First-principles data

At the DFT (PBEsol) level, H at a vacancy of Cu near Cu on Al's site in CuAl [No. 12] (replacing one 4i Al atom whose nearest neighbor is Cu at 2.43 Å, cell with β = 125°) (remark: not checked against measurements) shows a formation energy relative to that of H's most stable site (extreme Cu-rich limit, where a native defect costs no energy) of 0.56 eV, a formation energy relative to that of H's most stable site (extreme Al-rich limit, where a native defect costs no energy) of 1.19 eV and a formation energy relative to that of H's most stable site (chemical potentials midway between their two extremes) of 0.80 eV.

At the RPBE level, H at an interstitial site adjacent to a vacancy on the vanadium sublattice in VSi₂ [No. 180] (remark: not checked against measurements) shows a formation energy relative to that of H's most stable site (extreme V-rich limit, where a native defect costs no energy) of 2.80 eV, a formation energy relative to that of H's most stable site (extreme Si-rich limit, where a native defect costs no energy) of 0.00 eV and a formation energy relative to that of H's most stable site (chemical potentials midway between their two extremes) of 1.18 eV.